Calculated properties

CaAs2 (C2/m) by r²SCAN => shortest interatomic distance involving Ca 3.027 angstrom
Ca2SiO4 (C2/c) by r²SCAN => shortest interatomic distance involving Ca 2.241 angstrom